{"compound": "an antiparallel bilayer of CdBr2 in AbC CbA stacking", "system": "sites lettered from the bottom, anions in capitals", "method": "r2SCAN+rVV10", "remark": "not checked against measurements", "ΔE vs. AbC AcB stacking [meV per unit cell]": 62.08, "interlayer distance between facing atomic planes [angstrom]": 3.860}
{"compound": "amorphous Ga-Zn oxide (Ga:Zn = 2:1)", "system": "O atom (bonded to 3 Ga; 3.84 Å from the defect) at an O vacancy (charge 0; the missing O was bonded to 2 Ga and 1 Zn; nearest metals Ga at 1.4 Å, Ga at 1.7 Å, Zn at 2.1 Å, Ga at 3.5 Å and Ga at 3.8 Å)", "method": "r2SCAN", "remark": "such values missed their lab check; a learned potential made the glass", "¹⁷O quadrupole coupling C_Q (eQV_zz/h) [MHz]": 6.10, "electric-field-gradient (EFG) asymmetry η": 0.34}
{"compound": "ferroelectric LiTaO3", "space_group": "R3c", "system": "Ag on Li's site", "method": "HSE06", "d_NN(Ag–O) at q = +4 [angstrom]": 1.97, "off-centre displacement of the Ag atom at charge +4 [angstrom]": 0.29, "d_NN(Ag–O) at q = +3 [angstrom]": 2.00, "off-centre displacement of the Ag atom at charge +3 [angstrom]": 0.23, "d_NN(Ag–O) at q = +2 [angstrom]": 2.14, "off-centre displacement of the Ag atom at charge +2 [angstrom]": 0.15}
{"compound": "W(001)/orthorhombic Hf0.5Zr0.5O2/W(001) stack", "system": "W atom (bonded to 1 H at 1.79 Å, 1 O at 2.27 Å and 7 W at 2.64 to 3.28 Å; bonded to the added H; in the electrode's outer plane that the polarization points towards) at interstitial H (1.4 Å outside the electrode's outer plane that the polarization points towards) in a stack", "method": "LAK ΔSCF on r2SCAN geometries", "remark": "atoms' shifts narrowly missed their lab check; one small model of the interface", "W 4f7/2 XPS peak position in binding energy (E_F = 0, calibrated to one measured peak) [eV]": 30.84, "W 4f XPS peak shift on the binding-energy scale, measured from the mean position inside the defect-free electrode [eV]": -0.17}
{"compound": "amorphous In-Ga-Zn-O (In:Ga:Zn = 2:3:1)", "system": "Ga atom (with a share of the trapped electrons; neighbours O at 1.88, 1.88 and 1.91 Å; nearest metal In at 2.58 Å; 3.11 Å from the defect) at an O vacancy holding one H (charge -1; as H on metal; the missing O was bonded to 3 In; nearest metals In at 1.8 Å, In at 2.3 Å, In at 2.5 Å, Zn at 2.9 Å and Ga at 3.0 Å)", "method": "r2SCAN ΔSCF", "remark": "not checked against measurements; a learned potential made the glass; metals trap two of the electrons, and in HSE06 such forms are almost never as stable as charge +1; without the cell's charged background, about 0.2 eV higher per unit of positive charge", "ΔBE(Ga 2p) relative to the Ga mean in the defect-free film [eV]": -0.41}
{"compound": "a shorted capacitor of polar (Pca21) HfO2 (001) between Ti-ended TiN(111) electrodes", "system": "8 cation planes thick, rock-salt TiN strained to fit the film, abrupt single-domain model, polarization counted from cubic fluorite, with 1/2 O removed for each outermost cation at its top interface, at the top electrode", "method": "PBEsol on r2SCAN+rVV10 geometries", "remark": "the same calculation in r2SCAN+rVV10 missed its lab check; electrons in the film probably pin an interface's barrier; includes any change in the interface's bonding", "change in the interfacial barrier E_C − E_F on ferroelectric switching (P away from minus toward the electrode) [eV]": 0.68}
{"compound": "initially bare α-Al2O3(1-102), after replacing 6.6 O per nm² by S", "system": "in-plane supercell area: 1.22 nm2", "method": "r2SCAN+rVV10", "remark": "a rebuilt layer, which a real surface needn't reach", "number of broken back bonds per cell": 16}
{"compound": "Hf(NMe2)4 adsorbed on fluorinated wurtzite ZnO(0001), with 5.6 bridging F per nm²", "system": "adsorbed without dissociation, 0.92/nm²", "method": "r2SCAN+rVV10", "remark": "not checked against measurements; the gap nearly closes, so it's sensitive to the cell and method; the slab has an unscreened polarization field; a bond of the surface opens", "energy of adsorption, negative when adsorption is favorable [eV]": -3.97}
{"compound": "Bi at the Mo(110)/α-Al2O3(0001) coincidence interface with Al-terminated α-Al2O3", "system": "substituting for Mo 1.5 Å from the interface plane, one solute atom per 0.77 nm², matched at 11:4 surface cells, rotated by 7.1°, Al2O3 strained by 2.4% and -3.9%", "method": "r2SCAN", "remark": "not checked against measurements; an idealized interface, with no sites tried inside the Al2O3; the cell's two interfaces act on each other across the thin layer", "impurity segregation energy with respect to the substitutional position in bulk Mo (negative = attractive) [eV]": -1.61}
{"compound": "atomic H on Si-terminated tetragonal WSi2(112) with 9.6 CO per nm² preadsorbed", "system": "periodic surface cell of 1.24 square nanometres", "method": "RPBE//rev-vdW-DF2", "remark": "the same calculation in rev-vdW-DF2 missed its lab check on clean surfaces; the surface itself rearranges; the layer rearranges into a lower form than its reference; the search may have missed a lower arrangement of the layer; may include a further rebuilding of the surface; the layer is metastable", "formation energy relative to H2(g) [eV]": 1.55, "adsorption energy relative to that on the clean surface (positive = destabilized) [eV]": 2.08}
{"compound": "CuAu-type InGaAs2", "system": "Zn atom occupying a Ga lattice site, atomically ordered alloy, global-minimum geometry for each charge state q", "method": "DD-r2SCAN", "remark": "not checked against measurements", "relaxation volume of the defect with charge -1, electron chemical potential at the VBM [Å³]": -1.1, "trace of the relaxation volume tensor for q = -1, E_F at the CBM [Å³]": -17.1, "gradient of formation energy against tensile biaxial strain, (001) plane, charge -1, p-type limit (E_F at VBM) [meV/%]": 32, "sensitivity of the formation energy to tensile strain along [100] of the tetragonal unit cell with transverse directions stress-free, charge state -1, E_F = VBM [meV/%]": 16}
{"compound": "amorphous In-Ga-Zn-O (In:Ga:Zn = 1:4:1)", "system": "O atom (bonded to 3 Ga; 3.95 Å from the defect) at interstitial H (charge -1; as a hydroxyl; nearest metals Zn at 2.4 Å, Ga at 2.5 Å, In at 2.6 Å, Zn at 2.7 Å and Zn at 2.7 Å)", "method": "r2SCAN", "remark": "not checked against measurements; a learned potential made the glass; it may ionize in a larger cell; metals trap two of the electrons, and in HSE06 such forms are almost never as stable as charge +1; without the cell's charged background, about 0.2 eV higher per unit of positive charge; with the core hole its sign may differ", "initial-state O 1s core-level binding energy shift relative to the O average in the defect-free film [eV]": -0.18, "initial-state ΔBE(O 1s) vs. the same atom without the defect [eV]": -0.15}
{"compound": "Si3N4 on the polar faces of Al0.25Ga0.75N", "system": "Si atom (bonded to 4 N at 1.68 to 1.89 Å; 3.3 Å from the defect's centre; 5.0 Å into the amorphous Si3N4 from the interface at the N face (000-1) of Al0.25Ga0.75N) at an N vacancy (charge +3; 3.7 Å into the amorphous Si3N4 from the interface at the N face (000-1) of Al0.25Ga0.75N) in a stack", "method": "HSE06 ΔSCF", "remark": "atoms' shifts narrowly missed their lab check; one small model of the interface; includes a wider rearrangement of the stack; atoms move off their sites; a bond of the stack has broken; the frozen core made Si's shifts 12% too large in test molecules", "Si 2p BE shift (reference: mean peak position inside the amorphous Si3N4, defect absent) [eV]": 1.79}
{"compound": "aqueous Ge–O bond hydrolysis in the SiGe oxide cluster model Ge(OH)3-OSiH3", "system": "microsolvated by 6 additional waters, in pure water, associative channel", "method": "ωB97M-V/SMD//B3LYP-D4", "remark": "this method missed its lab check; the change with temperature is unreliable", "Gibbs free energy of activation ΔG‡ at 80 °C for the greatest climb from the reactants or any previously reached minimum [kJ mol⁻¹]": 56.4, "log10 k (Eyring, per bond, k in s⁻¹, 80 °C, pure water)": 4.5, "Gibbs free energy of activation ΔG‡ at 160 °C for the greatest climb from the reactants or any previously reached minimum [kJ mol⁻¹]": 74.5, "log10 k (Eyring, per bond, k in s⁻¹, 160 °C, pure water)": 4.0}
{"compound": "monoclinic HfO2", "space_group": "P2_1/c, #14", "system": "Si atom occupying a Hf lattice site next to a Si atom occupying a Hf lattice site, charge +1, spin 1/2, about C1 symmetry, nucleus: O with 3 Hf at 2.06 to 2.18 Å, 2.56 Å from the atom with the most spin", "method": "HSE06", "integrated p spin density inside the atomic PAW sphere [electrons]": 0.011}
{"compound": "reaction Rh(hfac)(CO)2* → Rh(CO)2* + hfac* on Rh(111) precovered with 11.4 Al per nm²", "system": "1.57 nm² cell, hfac: hexafluoroacetylacetonate", "method": "r2SCAN+rVV10//rev-vdW-DF2", "remark": "the same calculation in rev-vdW-DF2 missed its lab check on clean surfaces' barriers; the surface itself rearranges; it may split as it lands; the layer has a lower arrangement that the search missed; the search may have missed a lower arrangement of the layer; the slab's lower magnetic state isn't used", "reaction barrier measured from the adsorbed reactant [eV]": 0.52}
{"compound": "β-Si3N4(0001) with 6.0 NH2 and 6.0 NH per nm²", "system": "reaction N-H* + W(NtBu)2(NMe2)2 → N-W(NtBu)(NHtBu)(NMe2)2* (addition across a double bond), 1.50 nm² cell", "method": "r2SCAN+rVV10", "remark": "not checked against measurements", "adsorption energy prior to reaction (negative values indicate binding) [eV]": -0.84, "ΔE from reactants at infinite separation to product [eV]": -0.05, "E_product − E_separated reactants at the lowest-energy site found [eV]": -0.35}
{"compound": "zinc-blende ZnS(110), with one H2S for each top Zn, a third of them split into SH and H", "system": "band of the less bonded S-H stretch of hydrogen-bonded SH2 bonded to Zn (2 modes per cell) at the reacting site before the step S-H* + MoO2Cl2 → S-MoO2Cl* + HCl, 1.2 nm² cell", "method": "r2SCAN+rVV10", "remark": "rough for a hydrogen-bonded group", "Morse-estimated fundamental ν_01 [cm^-1]": 2307}
{"compound": "InGaZnO4", "space_group": "P2/m, #10", "system": "F interstitial next to a Li atom occupying a Zn lattice site, Ga and Zn ordered in rows, charge +1, spin 3/2, about C1 symmetry, nucleus: F with 1 Li at 1.87 Å, 1 Ga at 1.92 Å and 1 Zn at 1.99 Å, part of the defect, 2.32 Å from the atom with the most spin", "method": "DD-PBE0 on HSE06 geometries", "¹⁹F isotropic hyperfine interaction A_iso [MHz]": 32.8, "anisotropic ¹⁹F hyperfine constant b (A∥ = a + 2b) [MHz]": -17.8, "integrated spin magnetization in the atom's Voronoi volume [electrons]": 0.046}
{"compound": "MoCl4* + SiCl3* → MoCl3* + SiCl4* on the Mo/Si-terminated tetragonal MoSi2(110) surface", "method": "rev-vdW-DF2", "Mo-Cl bond length in the transition state (breaking bond) [angstrom]": 3.65, "Cl-Si bond length in the transition state (forming bond) [angstrom]": 3.02, "ν‡ (magnitude of the imaginary frequency, fixed slab) [cm^-1]": 87, "q_Bader(ads) at the TS [e]": -1.78, "zero-point energy correction to the forward activation energy [eV]": -0.02}
{"compound": "hydroxylated monoclinic ZrO2(-111), with 4.5 bridging OH per nm²", "system": "N atom (in C16H41HfN4; bonded to 2 C and Hf; N-C 1.45 to 1.46 Å, N-Hf 2.06 Å; one of 2 alike) of reacted Hf(NEt2)4 (turned into C16H41HfN4 (with H from the slab, on O)), coverage 0.56 per nm²", "method": "PBEsol ΔSCF on r2SCAN+rVV10 geometries", "remark": "its lab check passed, but had no case like this; other products may be lower", "BE(N 1s) relative to E_vac of the surface prior to adsorption (single-line experimental calibration) [eV]": 402.07}
{"compound": "bixbyite In2O3", "space_group": "Ia-3", "system": "F on O's site next to Zn on In's site, charge +1, spin 1/2, on the In site with 6 O at a mean 2.19 Å, about C1 symmetry, nucleus: In with 6 O at 2.12 to 2.38 Å, 2.38 Å from the atom with the most spin", "method": "DD-PBE0 on HSE06 geometries", "remark": "the isotropic part lacks core polarization", "Fermi contact hyperfine parameter a of ¹¹⁵In [MHz]": -157, "axial hyperfine parameter b for indium-115 (with A∥ = a + 2b) [MHz]": 2.00}
{"compound": "clean c-TaN(100) with a distorted structure", "system": "surface Ta atom (bonded to 5 N, and to Cl of the adsorbate; 0.5 Å below the adsorbate-free surface's top heavy atom; one of 3 alike) beside reacted GaCl3 (split into Cl2Ga (on Ta) and Cl (on Ta)), surface concentration Γ = 0.65 nm⁻²", "method": "RPBE ΔSCF on r2SCAN+rVV10 geometries", "remark": "its lab check passed, but had no case like this; the thin slab distorts; the surface is metastable, as it has a lower form; the slab is probably too thin, so it may be 0.4 eV off; other products may be lower", "Ta 4f7/2 BE shift from the substrate signal [eV]": -0.03}
{"compound": "gaseous SiPhCl3", "system": "name: trichloro(phenyl)silane", "method": "binary-encounter-Bethe (BEB) theory on G0W0 levels//ωB97X-D3(BJ)", "remark": "not checked against measurements", "Maxwellian-averaged ionization rate coefficient at an electron temperature of 2 eV [m³/s]": 5.8e-16, "Maxwellian-averaged ionization rate coefficient at an electron temperature of 3 eV [m³/s]": 5.1e-15, "Maxwellian-averaged ionization rate coefficient at an electron temperature of 5 eV [m³/s]": 3.5e-14, "Maxwellian-averaged ionization rate coefficient at an electron temperature of 10 eV [m³/s]": 1.8e-13}